Relaxed structures from a DFT study of NH3 adsorbed on Ir(211) precovered with 12.8 F per nm²

They can include metastable forms and reference structures, such as a clean host or a free molecule. Learned potentials proposed many of the starting structures, and made any amorphous part.

A slab (F14H3Ir72N), relaxed in rev-vdW-DF2 with the first 36 atoms held:
90
Lattice="10.5678 0 0 -2.1136 10.3543 0 0 0 22.5" pbc="T T F"
Ir 9.511 0.863 6
Ir 7.397 2.589 6
Ir 5.284 4.314 6
Ir 3.17 6.04 6
Ir 1.057 7.766 6
Ir -1.057 9.492 6
Ir 3.523 0 6.788
Ir 1.409 1.726 6.788
Ir -0.705 3.451 6.788
Ir 7.75 5.177 6.788
Ir 5.636 6.903 6.788
Ir 3.523 8.629 6.788
Ir 5.988 0.863 7.575
Ir 3.875 2.589 7.575
Ir 1.761 4.314 7.575
Ir -0.352 6.04 7.575
Ir 8.102 7.766 7.575
Ir 5.988 9.492 7.575
Ir 0 0 8.363
Ir 8.454 1.726 8.363
Ir 6.341 3.451 8.363
Ir 4.227 5.177 8.363
Ir 2.114 6.903 8.363
Ir 0 8.629 8.363
Ir 2.466 0.863 9.151
Ir 0.352 2.589 9.151
Ir 8.806 4.314 9.151
Ir 6.693 6.04 9.151
Ir 4.579 7.766 9.151
Ir 2.466 9.492 9.151
Ir 7.045 0 9.938
Ir 4.932 1.726 9.938
Ir 2.818 3.451 9.938
Ir 0.705 5.177 9.938
Ir -1.409 6.903 9.938
Ir 7.045 8.629 9.938
Ir 9.497 0.841 10.736
Ir 7.402 2.566 10.71
Ir 5.279 4.301 10.677
Ir 3.153 6.031 10.688
Ir 1.032 7.761 10.705
Ir -1.074 9.475 10.729
Ir 1.401 1.729 11.511
Ir 9.861 3.445 11.512
Ir 7.724 5.154 11.493
Ir 5.603 6.885 11.497
Ir 3.511 8.608 11.502
Ir 1.396 10.33 11.509
Ir 5.998 0.848 12.334
Ir 3.891 2.58 12.287
Ir -0.363 6.038 12.306
Ir 8.049 7.773 12.295
Ir 1.764 4.34 12.359
Ir 5.982 9.479 12.378
Ir 6.342 3.434 13.024
Ir 4.217 5.16 12.992
Ir 2.091 6.901 13.036
Ir 0.056 0.075 13.068
Ir 8.496 1.782 13.055
Ir 0.025 8.664 13.062
Ir 2.504 0.912 13.784
Ir 0.387 2.66 13.815
Ir 8.785 4.343 13.845
Ir 6.646 5.996 13.788
Ir 4.546 7.715 13.803
Ir 2.478 9.461 13.797
Ir 9.051 6.838 14.532
Ir 4.974 1.773 14.554
Ir 3.005 3.479 14.569
Ir 0.653 5.339 14.622
Ir 6.95 8.434 14.633
Ir 4.806 10.247 14.626
F 8.323 1.379 15.141
F -0.251 8.355 15.139
F 8.226 10.031 15.097
F 6.157 5.403 15.617
F 4.11 7.193 15.606
F 2.133 9.063 15.648
F 2.236 0.592 15.658
F 0.144 2.367 15.717
F 2.394 5.013 15.764
N 8.385 3.944 15.882
H 8.37 2.928 16.041
H 7.471 4.374 16.118
F 5.93 0.931 16.203
F 3.975 2.786 16.227
F 8.001 7.424 16.232
F 5.813 9.289 16.189
H 9.135 4.367 16.454
F 0.012 5.451 16.469

A slab (F14H3Ir72N), relaxed in rev-vdW-DF2 with the first 36 atoms held:
90
Lattice="10.5678 0 0 -2.1136 10.3543 0 0 0 22.5" pbc="T T F"
Ir 9.511 0.863 6
Ir 7.397 2.589 6
Ir 5.284 4.314 6
Ir 3.17 6.04 6
Ir 1.057 7.766 6
Ir -1.057 9.492 6
Ir 3.523 0 6.788
Ir 1.409 1.726 6.788
Ir -0.705 3.451 6.788
Ir 7.75 5.177 6.788
Ir 5.636 6.903 6.788
Ir 3.523 8.629 6.788
Ir 5.988 0.863 7.575
Ir 3.875 2.589 7.575
Ir 1.761 4.314 7.575
Ir -0.352 6.04 7.575
Ir 8.102 7.766 7.575
Ir 5.988 9.492 7.575
Ir 0 0 8.363
Ir 8.454 1.726 8.363
Ir 6.341 3.451 8.363
Ir 4.227 5.177 8.363
Ir 2.114 6.903 8.363
Ir 0 8.629 8.363
Ir 2.466 0.863 9.151
Ir 0.352 2.589 9.151
Ir 8.806 4.314 9.151
Ir 6.693 6.04 9.151
Ir 4.579 7.766 9.151
Ir 2.466 9.492 9.151
Ir 7.045 0 9.938
Ir 4.932 1.726 9.938
Ir 2.818 3.451 9.938
Ir 0.705 5.177 9.938
Ir -1.409 6.903 9.938
Ir 7.045 8.629 9.938
Ir 9.497 0.841 10.736
Ir 7.402 2.566 10.71
Ir 5.28 4.301 10.677
Ir 3.153 6.031 10.688
Ir 1.032 7.761 10.705
Ir -1.074 9.475 10.73
Ir 1.401 1.729 11.511
Ir 9.862 3.445 11.512
Ir 7.725 5.154 11.493
Ir 5.604 6.885 11.497
Ir 3.512 8.608 11.502
Ir 1.397 10.33 11.509
Ir 5.999 0.848 12.334
Ir 3.892 2.58 12.287
Ir -0.362 6.038 12.306
Ir 8.049 7.773 12.295
Ir 1.764 4.341 12.358
Ir 5.982 9.479 12.377
Ir 6.342 3.434 13.024
Ir 4.217 5.161 12.991
Ir 2.092 6.901 13.035
Ir 0.057 0.075 13.068
Ir 8.497 1.782 13.055
Ir 0.025 8.664 13.062
Ir 2.505 0.912 13.784
Ir 0.387 2.66 13.815
Ir 8.786 4.343 13.845
Ir 6.647 5.995 13.788
Ir 4.547 7.714 13.803
Ir 2.478 9.46 13.797
Ir 9.051 6.838 14.531
Ir 4.973 1.774 14.554
Ir 3.005 3.479 14.568
Ir 0.654 5.339 14.622
Ir 6.95 8.434 14.633
Ir 4.806 10.248 14.625
F 8.326 1.379 15.139
F -0.25 8.355 15.139
F 8.228 10.03 15.097
F 6.157 5.401 15.616
F 4.111 7.194 15.607
F 2.134 9.063 15.648
F 2.235 0.59 15.658
F 0.147 2.369 15.718
F 2.396 5.016 15.762
N 8.386 3.945 15.883
H 8.373 2.93 16.046
H 7.472 4.375 16.119
F 5.934 0.935 16.203
F 3.97 2.78 16.227
F 8.002 7.421 16.233
F 5.813 9.289 16.189
H 9.136 4.371 16.455
F 0.014 5.449 16.468

A slab (F14H3Ir72N), relaxed in rev-vdW-DF2 with the first 36 atoms held:
90
Lattice="10.5678 0 0 -2.1136 10.3543 0 0 0 22.5" pbc="T T F"
Ir 9.511 0.863 6
Ir 7.397 2.589 6
Ir 5.284 4.314 6
Ir 3.17 6.04 6
Ir 1.057 7.766 6
Ir -1.057 9.492 6
Ir 3.523 0 6.788
Ir 1.409 1.726 6.788
Ir -0.705 3.451 6.788
Ir 7.75 5.177 6.788
Ir 5.636 6.903 6.788
Ir 3.523 8.629 6.788
Ir 5.988 0.863 7.575
Ir 3.875 2.589 7.575
Ir 1.761 4.314 7.575
Ir -0.352 6.04 7.575
Ir 8.102 7.766 7.575
Ir 5.988 9.492 7.575
Ir 0 0 8.363
Ir 8.454 1.726 8.363
Ir 6.341 3.451 8.363
Ir 4.227 5.177 8.363
Ir 2.114 6.903 8.363
Ir 0 8.629 8.363
Ir 2.466 0.863 9.151
Ir 0.352 2.589 9.151
Ir 8.806 4.314 9.151
Ir 6.693 6.04 9.151
Ir 4.579 7.766 9.151
Ir 2.466 9.492 9.151
Ir 7.045 0 9.938
Ir 4.932 1.726 9.938
Ir 2.818 3.451 9.938
Ir 0.705 5.177 9.938
Ir -1.409 6.903 9.938
Ir 7.045 8.629 9.938
Ir 9.506 0.85 10.677
Ir 7.383 2.581 10.689
Ir 5.26 4.309 10.707
Ir 3.153 6.024 10.731
Ir 1.041 7.743 10.739
Ir -1.055 9.466 10.707
Ir 1.388 1.702 11.496
Ir 9.834 3.429 11.494
Ir 7.734 5.154 11.498
Ir 5.625 6.88 11.509
Ir 3.515 8.633 11.509
Ir 1.405 10.348 11.515
Ir 3.858 2.581 12.306
Ir 1.708 4.322 12.307
Ir 8.114 7.747 12.332
Ir 6.005 9.485 12.288
Ir 5.993 0.885 12.359
Ir -0.353 6.033 12.368
Ir 8.441 1.711 12.999
Ir 6.321 3.446 13.041
Ir 8.451 10.339 13.019
Ir 4.256 5.216 13.062
Ir 2.173 6.979 13.066
Ir 0.048 8.688 13.06
Ir 2.441 0.892 13.799
Ir 0.303 2.545 13.79
Ir 8.771 4.261 13.846
Ir 6.712 6.005 13.798
Ir 4.623 7.807 13.784
Ir 2.511 9.565 13.814
Ir 2.705 3.373 14.541
Ir 7.229 0.023 14.567
Ir 4.87 1.887 14.616
Ir 0.613 4.998 14.627
Ir 9.052 6.816 14.615
Ir 7.093 8.674 14.558
F 3.974 4.904 15.133
F 1.881 6.593 15.093
F -0.178 8.335 15.106
F 2.081 0.477 15.643
F -0.188 1.945 15.614
F 6.377 5.547 15.667
F 4.369 7.488 15.662
F 2.286 9.256 15.694
F 6.587 1.518 15.835
N 8.383 3.735 15.86
H 7.382 3.607 16.038
H 8.92 2.875 16.075
F 1.625 4.021 16.227
F -0.516 5.877 16.242
F 8 7.78 16.2
F 6.118 9.714 16.221
F 4.206 2.225 16.401
H 8.727 4.496 16.463

A slab (F14H3Ir72N), relaxed in rev-vdW-DF2 with the first 36 atoms held:
90
Lattice="10.5678 0 0 -2.1136 10.3543 0 0 0 22.5" pbc="T T F"
Ir 9.511 0.863 6
Ir 7.397 2.589 6
Ir 5.284 4.314 6
Ir 3.17 6.04 6
Ir 1.057 7.766 6
Ir -1.057 9.492 6
Ir 3.523 0 6.788
Ir 1.409 1.726 6.788
Ir -0.705 3.451 6.788
Ir 7.75 5.177 6.788
Ir 5.636 6.903 6.788
Ir 3.523 8.629 6.788
Ir 5.988 0.863 7.575
Ir 3.875 2.589 7.575
Ir 1.761 4.314 7.575
Ir -0.352 6.04 7.575
Ir 8.102 7.766 7.575
Ir 5.988 9.492 7.575
Ir 0 0 8.363
Ir 8.454 1.726 8.363
Ir 6.341 3.451 8.363
Ir 4.227 5.177 8.363
Ir 2.114 6.903 8.363
Ir 0 8.629 8.363
Ir 2.466 0.863 9.151
Ir 0.352 2.589 9.151
Ir 8.806 4.314 9.151
Ir 6.693 6.04 9.151
Ir 4.579 7.766 9.151
Ir 2.466 9.492 9.151
Ir 7.045 0 9.938
Ir 4.932 1.726 9.938
Ir 2.818 3.451 9.938
Ir 0.705 5.177 9.938
Ir -1.409 6.903 9.938
Ir 7.045 8.629 9.938
Ir 9.505 0.844 10.692
Ir 7.387 2.583 10.676
Ir 5.261 4.313 10.707
Ir 3.152 6.02 10.741
Ir 1.046 7.742 10.731
Ir -1.056 9.465 10.707
Ir 1.388 1.707 11.502
Ir 9.851 3.416 11.498
Ir 7.733 5.15 11.493
Ir 5.631 6.896 11.518
Ir 3.531 8.62 11.509
Ir 1.391 10.339 11.505
Ir 5.982 0.876 12.29
Ir 3.85 2.593 12.313
Ir -0.333 5.997 12.307
Ir 8.103 7.747 12.307
Ir 1.749 4.313 12.381
Ir 6.009 9.502 12.363
Ir 8.44 1.714 13.002
Ir 6.327 3.446 13.018
Ir 8.455 10.332 13.039
Ir 4.274 5.232 13.065
Ir 2.18 6.975 13.069
Ir 0.041 8.667 13.06
Ir 2.437 0.87 13.792
Ir 0.316 2.549 13.807
Ir 8.764 4.247 13.837
Ir 6.733 6.016 13.8
Ir 4.646 7.826 13.816
Ir 2.504 9.541 13.784
Ir 4.95 1.801 14.534
Ir 9.111 6.788 14.533
Ir 7.032 0.183 14.578
Ir 2.762 3.312 14.623
Ir 0.547 5.053 14.634
Ir 7.222 8.596 14.62
F 3.984 4.935 15.117
F 1.866 6.613 15.096
F -0.188 8.319 15.124
F 2.093 0.437 15.635
F -0.128 2.002 15.653
F 6.416 5.547 15.668
F 4.403 7.545 15.699
F 2.296 9.273 15.681
N 8.347 3.681 15.84
F 6.456 10.121 15.859
H 7.396 3.315 15.962
H 9.04 2.955 16.104
F 6.396 1.362 16.161
F 3.902 2.437 16.208
F 1.615 4.116 16.188
F -0.611 5.875 16.265
H 8.457 4.503 16.448
F 7.725 7.965 16.387

A slab (F14H3Ir72N), relaxed in rev-vdW-DF2 with the first 36 atoms held:
90
Lattice="10.5678 0 0 -2.1136 10.3543 0 0 0 22.5" pbc="T T F"
Ir 9.511 0.863 6
Ir 7.397 2.589 6
Ir 5.284 4.314 6
Ir 3.17 6.04 6
Ir 1.057 7.766 6
Ir -1.057 9.492 6
Ir 3.523 0 6.788
Ir 1.409 1.726 6.788
Ir -0.705 3.451 6.788
Ir 7.75 5.177 6.788
Ir 5.636 6.903 6.788
Ir 3.523 8.629 6.788
Ir 5.988 0.863 7.575
Ir 3.875 2.589 7.575
Ir 1.761 4.314 7.575
Ir -0.352 6.04 7.575
Ir 8.102 7.766 7.575
Ir 5.988 9.492 7.575
Ir 0 0 8.363
Ir 8.454 1.726 8.363
Ir 6.341 3.451 8.363
Ir 4.227 5.177 8.363
Ir 2.114 6.903 8.363
Ir 0 8.629 8.363
Ir 2.466 0.863 9.151
Ir 0.352 2.589 9.151
Ir 8.806 4.314 9.151
Ir 6.693 6.04 9.151
Ir 4.579 7.766 9.151
Ir 2.466 9.492 9.151
Ir 7.045 0 9.938
Ir 4.932 1.726 9.938
Ir 2.818 3.451 9.938
Ir 0.705 5.177 9.938
Ir -1.409 6.903 9.938
Ir 7.045 8.629 9.938
Ir 9.486 0.865 10.717
Ir 7.382 2.576 10.74
Ir 5.265 4.292 10.739
Ir 3.158 6.02 10.743
Ir 1.062 7.739 10.72
Ir -1.064 9.484 10.682
Ir 1.379 1.711 11.477
Ir 9.846 3.436 11.511
Ir 7.736 5.16 11.512
Ir 5.622 6.888 11.509
Ir 3.505 8.61 11.516
Ir 1.399 10.32 11.48
Ir 5.961 0.845 12.305
Ir 3.866 2.581 12.292
Ir 1.752 4.286 12.306
Ir -0.362 6.031 12.293
Ir 8.104 7.772 12.282
Ir 5.982 9.484 12.288
Ir -0.02 8.624 13.04
Ir -2.108 10.346 13.034
Ir 8.472 1.753 13.093
Ir 6.364 3.49 13.092
Ir 4.271 5.211 13.093
Ir 2.136 6.928 13.104
Ir 2.454 0.861 13.756
Ir 8.847 4.354 13.806
Ir 6.75 6.111 13.794
Ir 4.618 7.81 13.806
Ir 2.428 9.519 13.817
Ir 0.377 2.547 13.873
Ir 4.825 1.626 14.578
Ir 2.751 3.33 14.579
Ir 0.662 5.123 14.568
Ir -1.352 6.994 14.567
Ir 7.119 8.705 14.565
Ir 4.873 10.282 14.571
F 6.084 3.192 15.149
F 8.176 1.5 15.205
F 4.021 4.87 15.151
F 1.945 6.613 15.185
F 1.936 9.096 15.633
F 8.505 3.999 15.687
F 6.525 5.839 15.686
F 4.363 7.393 15.658
N 0.013 2.095 15.912
H 10.311 1.113 16.067
H 9.808 2.707 16.225
F 7.606 9.493 16.237
F 4.635 1.36 16.448
F 0.401 4.808 16.434
F -1.08 7.267 16.407
F 4.666 9.965 16.427
H 0.863 2.328 16.456
F 2.508 3.055 16.48

A slab (F14Ir72), relaxed in rev-vdW-DF2 with the first 36 atoms held:
86
Lattice="10.5678 0 0 -2.1136 10.3543 0 0 0 22.5" pbc="T T F"
Ir 9.511 0.863 6
Ir 7.397 2.589 6
Ir 5.284 4.314 6
Ir 3.17 6.04 6
Ir 1.057 7.766 6
Ir -1.057 9.492 6
Ir 3.523 0 6.788
Ir 1.409 1.726 6.788
Ir -0.705 3.451 6.788
Ir 7.75 5.177 6.788
Ir 5.636 6.903 6.788
Ir 3.523 8.629 6.788
Ir 5.988 0.863 7.575
Ir 3.875 2.589 7.575
Ir 1.761 4.314 7.575
Ir -0.352 6.04 7.575
Ir 8.102 7.766 7.575
Ir 5.988 9.492 7.575
Ir 0 0 8.363
Ir 8.454 1.726 8.363
Ir 6.341 3.451 8.363
Ir 4.227 5.177 8.363
Ir 2.114 6.903 8.363
Ir 0 8.629 8.363
Ir 2.466 0.863 9.151
Ir 0.352 2.589 9.151
Ir 8.806 4.314 9.151
Ir 6.693 6.04 9.151
Ir 4.579 7.766 9.151
Ir 2.466 9.492 9.151
Ir 7.045 0 9.938
Ir 4.932 1.726 9.938
Ir 2.818 3.451 9.938
Ir 0.705 5.177 9.938
Ir -1.409 6.903 9.938
Ir 7.045 8.629 9.938
Ir 9.487 0.859 10.716
Ir 7.381 2.573 10.747
Ir 5.266 4.29 10.741
Ir 3.152 6.015 10.744
Ir 1.059 7.742 10.721
Ir -1.062 9.479 10.683
Ir 1.391 1.705 11.445
Ir 9.838 3.448 11.488
Ir 7.733 5.163 11.514
Ir 5.623 6.894 11.511
Ir 3.509 8.612 11.519
Ir 1.403 10.318 11.488
Ir 5.958 0.848 12.314
Ir 3.864 2.591 12.313
Ir 1.779 4.309 12.312
Ir -0.36 6.03 12.302
Ir 8.105 7.766 12.29
Ir 5.986 9.481 12.299
Ir -0.023 8.622 13.044
Ir 8.476 1.756 13.111
Ir 6.362 3.489 13.097
Ir 4.278 5.223 13.081
Ir 2.136 6.935 13.103
Ir 8.454 10.346 13.059
Ir 2.426 0.854 13.759
Ir 0.378 2.55 13.75
Ir 8.841 4.337 13.805
Ir 6.744 6.104 13.8
Ir 4.611 7.818 13.812
Ir 2.434 9.517 13.823
Ir 4.806 1.62 14.588
Ir 2.667 3.261 14.625
Ir 0.634 5.062 14.577
Ir -1.342 6.985 14.571
Ir 7.13 8.705 14.569
Ir 4.899 10.323 14.575
F 6.079 3.176 15.15
F 3.975 4.842 15.101
F 8.349 1.45 15.215
F 1.922 6.58 15.164
F 1.964 9.075 15.634
F 8.476 3.99 15.654
F 6.486 5.798 15.674
F 4.336 7.392 15.652
F 0.37 4.797 16.433
F -1.078 7.221 16.41
F 7.317 9.016 16.409
F 4.643 9.995 16.414
F 4.623 1.351 16.451
F 2.531 3.105 16.509
